Calculations on wurtzite Al₀.₈₃Sc₀.₁₇N with 4.17% Gd on the cation sublattice (stress-free, Al₃₈Sc₈Gd₂N₄₈ SQS supercell, one configuration) with PBEsol (remark: not checked against measurements) yield an a lattice parameter of 3.215 Å and a c lattice parameter of 5.038 Å. Calculations on δ-Ni2Si(010) with a flat, clean surface (primitive surface unit cell) with r2SCAN (remark: not checked against measurements) yield an electron band-switching probability on reflection of 0.37. With RPBE//rev-vdW-DF2, we obtain for the reaction CHC* → C2* + H* on Mo(111) (remark: not checked against measurements) a surface reaction energy ΔE, each adsorbate in its own cell of -0.32 eV. With r2SCAN-D4//ωB97X-D3(BJ), we obtain for the gas-phase ion-pair formation e⁻ + HfMeCl2 → HfMeCl⁺ + Cl⁻ + e⁻ (remark: not checked against measurements) a thermochemical threshold Eth(0 K) of 8.66 eV. With PBEsol + harmonic transition-state theory on rescaled r2SCAN geometries and vibrations, we obtain for diffusion of interstitial fluorine in TaN [P6̄2m] (via kick-out of N by F, along the slowest diffusion direction, in the (001) plane) (remark: not checked against measurements; a lower path may have been missed) a log10 of the diffusion coefficient in m²/s at 100 °C of -65.7, a log10 of the diffusion coefficient in m²/s at 400 °C of -39.2, a log10 of the diffusion coefficient in m²/s at 800 °C of -26.9, a diffusion activation energy Q (from the slope of the Arrhenius plot at 400 °C) of 4.41 eV and a log₁₀ of the diffusivity prefactor in m²/s at 400 °C of -6.2. With HISS, we obtain for C substituting for Si close to the interface between SiO₂ and 4H-SiC(11̄00) (1.1 Å into the 4H-SiC from interface 1, at a site bonded to 3 C + 1 O) (remark: one site in one model; one charge is only metastable; the same calculation in HSE06 missed its lab check) a 0/-1 CTL referenced to the 4H-SiC VBM of 4.06 eV, a 0/-2 CTL referenced to the 4H-SiC VBM of 3.95 eV and a -1/-2 CTL referenced to the 4H-SiC VBM of 3.85 eV. Calculations on diffusion of interstitial hydrogen in hexagonal La₂O₃ (path: the lowest for long-range travel within one plane, charge -1) with PBEsol (remark: not checked against measurements) yield a lowest principal value of the migration dipole tensor, P_saddle − ⟨P_ground⟩ with the ground state averaged over its orientations (positive when it dilates the lattice) of -1.2 eV, a middle eigenvalue of ΔP = P_saddle − ⟨P_ground state⟩, with ⟨ ⟩ the average over orientations (positive for lattice expansion) of 7.8 eV and a largest principal value of the saddle-point elastic dipole tensor relative to the orientationally averaged ground-state dipole tensor (positive for lattice expansion) of 11.9 eV. With rev-vdW-DF2, we obtain for pyrrole adsorbed on bare TiN(100) (coverage 0.86 per nm², intact) (remark: the same calculation in r2SCAN+rVV10 missed its lab check) an adsorption energy, negative when adsorption is favourable of -0.67 eV. With harmonic transition-state theory on rev-vdW-DF2, we obtain for SiHOCH(CH₃)₂* → SiOCH(CH₃)₂* + H* on C49 TiSi₂(021) (Si-terminated, a < c < b setting) (remark: this method missed its lab check on barriers; the surface itself rearranges) a lg(k_fwd/s⁻¹) at 200 °C of 12.6, a lg(k_fwd/s⁻¹) at 300 °C of 12.9 and a lg(k_fwd/s⁻¹) at 400 °C of 13.0. Calculations on the gas-phase reaction SiF3(SH) → SiF3 + SH with PBE0-D3(BJ) (remark: not checked against measurements) yield a ΔH_diss(298 K) of the bond of 394.6 kJ/mol and a reaction entropy change at 298 K, 1 bar of 147 J/(mol K). With PBE0-D3(BJ)//ωB97X-D3(BJ), we obtain for the gas-phase ion-pair formation e⁻ + SnH2Et2 → SnH2Et⁻ + C2H5⁺ + e⁻ (remark: not checked against measurements) a thermochemical threshold Eth(0 K) of 9.10 eV. Calculations on a surface Ru atom (bonded to 9 Ru, and to N of the adsorbate; 0.1 Å above the adsorbate-free surface's top heavy atom; one of 3 alike) beside the adsorbed product of the step Ti(NMe2)3* → Ti(NMe2)2* + NMe2* (earlier: Ti(NMe2)4 dissociates at its bond to NMe2) on bare Ru(0001) (coverage 0.99 per nm²) with r2SCAN+rVV10 (remark: the product may have lower forms) yield a shortest Ru–Ru bond length of 2.62 Å, a max. Ru-Ru bond distance of 2.75 Å and a r(Ru_surf–N_ads) of 2.14 Å. Calculations on an O atom (neighbours Ga at 1.84 Å (which has 4 O), In at 2.02 Å (3 O), In at 2.25 Å (5 O); 4.25 Å from the defect) at interstitial H (charge 0; as a hydroxyl; nearest metals Ga at 2.4 Å, Ga at 2.6 Å, In at 2.7 Å, In at 2.8 Å and Ga at 2.8 Å) in amorphous In-Ga-O with In:Ga = 1:1 with LAK on r2SCAN geometries (remark: not checked against measurements; a learned potential made the glass; this form is never the stable one in HSE06) yield an isotropic hyperfine interaction constant of the ¹⁷O nucleus of -43.1 MHz, a smallest-magnitude principal value of the ¹⁷O hyperfine tensor of -33.4 MHz, a ¹⁷O hyperfine coupling Ayy (intermediate-magnitude principal value) of -33.8 MHz and a ¹⁷O hyperfine coupling Azz (largest-magnitude principal value) of -62.0 MHz. Calculations on the gas-phase ligand exchange TaCl5 + SiH2Cl2 → TaHCl4 + SiHCl3 with ωB97X-D3(BJ) yield a newly formed Ta–H bond distance in product 1 of 1.73 Å, a Mayer bond order of the first product's new tantalum–hydrogen bond of 0.96, a Hirshfeld atomic charge of tantalum in product 1 of 0.58 e, a length of the newly formed Si–Cl bond in the second product of 2.03 Å, a Mayer bond order of the new Si-Cl bond in the second product of 1.22 and a partial atomic charge of silicon in the second product (Hirshfeld method) of 0.35 e. With ωB97M-V//ωB97X-D3(BJ), we obtain for the electron-impact fragmentation of SnF₃(NH₂) gas into the cation SnF₂(NH₂)⁺ and the atomic anion F⁻ (remark: not checked against measurements; a structure keeps a stray imaginary mode) a thermochemical threshold Eth(0 K) of 10.09 eV. Calculations on the gas-to-solid reaction forming one TaSi₂(s) from TaI₅(g) and 13/12 Si₃H₈(g), with 5/4 SiI₄(g) and 13/3 H₂(g) as by-products with r2SCAN+rVV10//rev-vdW-DF2 (remark: this method missed its lab check, putting depositions too far uphill) yield a reaction energy (electronic) of -1.90 eV, a reaction free energy at 200 °C with each gas at 1 bar of -3.62 eV, a reaction free energy at 300 °C with each gas at 1 bar of -3.94 eV and a reaction free energy at 400 °C with each gas at 1 bar of -4.27 eV. With rev-vdW-DF2 on r2SCAN+rVV10 geometries, we obtain for the reaction Si-H + HBr → Si-Br + H2 of one molecule with one Si-H bond in amorphous Si₄₄N₆₂H₂₆ (a model of SiN:H at 20 at.% H concentration) (one typical 1.48 Å Si–H bond, bonded neighbours: 2 H and 2 N for the target Si, 1 Si for the outgoing H) (remark: the same calculation in r2SCAN+rVV10 missed its lab check on reaction energies; the glass is a bond-switching model) an energy change on reaction (starting from the free gas and the empty glass, by-product lost to the gas phase, negative if energetically favoured) of -0.15 eV. Calculations on the gas-phase dissociative ionization e⁻ + Hf(MeCp)2Me(OMe) → Hf(MeCp)Me(OMe)⁺ + MeCp + 2 e⁻ with PBE0-D3(BJ)//ωB97X-D3(BJ) (remark: not checked against measurements) yield a thermochemical threshold Eth(0 K) of 9.63 eV. With transition-state theory with Eckart tunneling on ωB97M-V//ωB97X-D3(BJ), we obtain for the gas-phase protolysis Si(CH3)3(N(CH3)2) + HCOOH → Si(CH3)2(N(CH3)2)(OCHO) + CH4 (remark: this method missed its lab check on rates) a log10(k∞/k_coll) at 100 °C of -27.5, a log10(k∞/k_coll) at 200 °C of -23.1, a log10(k∞/k_coll) at 300 °C of -20.2 and a log10(k∞/k_coll) at 400 °C of -18.1. Calculations on bromine at the oxygen position in alpha-Al₂O₃ (N↑ − N↓ equivalent to 1 μB at q = +2 and 0 μB at q = +1, higher-lying local minimum at q = +1) with HISS (remark: one charge is never the lowest (negative U)) yield an offset ΔQ of the potential energy curve minima for charge states +2 and +1 of 1.96 amu^½ Å and a largest atom displacement on changing charge state, +2/+1 of 0.20 Å. With HSE06, we obtain for a vacancy of O in HfO2 [Pca21] (charge -1, spin 1/2, on the O site with 4 Hf at a mean 2.18 Å, about C1 symmetry, nucleus: O with 3 Hf at 2.04 to 2.13 Å, 4.41 Å from the atom with the most spin) (remark: the electron may be partly the host's own) a ¹⁷O Fermi contact term of -6.52 MHz, an anisotropic part b of the ¹⁷O hyperfine interaction (A∥ = a_iso + 2b) of -1.82 MHz, a ¹⁷O quadrupole coupling constant of 1.55 MHz, a ηQ of 0.70, a Voronoi atomic spin population ρ of 0.028 electrons and a s-orbital spin population in the atom's PAW sphere of 0.001 electrons. With PBEsol (partly with r2SCAN force constants) + T-matrix and Boltzmann transport, we obtain for tin at the carbon position in 4H-SiC (4H, hex. C site, net charge +1, 1 unpaired spin, 1E+20 defects/cc, excl. free-carrier scattering, orientation avg.) (remark: the same calculation in r2SCAN missed its lab check on dopants that give free carriers; the defect's scattering is probably a little low; leaves out scattering by the defect's spin or reorientation; rough, as its electronic state depends on the k-points; sensitive to a small gap between the defect's levels) a lattice thermal conductivity κL at 300 K for a boundary mean free path of 20 nm of 21.9 W/m·K, a lattice thermal conductivity κL at 300 K for a boundary mean free path of 100 nm of 41.3 W/m·K and a lattice thermal conductivity κL at 300 K for a boundary mean free path of 1000 nm of 61.5 W/m·K. With r2SCAN + spin-orbit coupling, we obtain for D0a Ni₃Mo (r²SCAN geometry, a < c < b setting) a resistivity–mean free path product for transport along a, constant-λ approximation of 21.1 ×10⁻¹⁶ Ω m², a ρ₀λ product along b (constant mean free path approximation) of 4.92 ×10⁻¹⁶ Ω m², a (ρ₀λ)_c, constant mean free path of 29.0 ×10⁻¹⁶ Ω m² and a ρ0λ from the directionally averaged conductivity in the constant-mean-free-path approximation of 10.5 ×10⁻¹⁶ Ω m². Calculations on a silicon interstitial in ordered Hf₀.₅Zr₀.₅O₂ [P2₁] (ordered phase of the alloy) with r2SCAN yield a Bader charge on Si for defect charge state q = +4 of 3.32 e, a Bader charge on Si for defect charge state q = +2 of 2.21 e, a Bader charge on Si for defect charge state q = 0 of 1.03 e and a Bader charge on Si for defect charge state q = -2 of -0.09 e.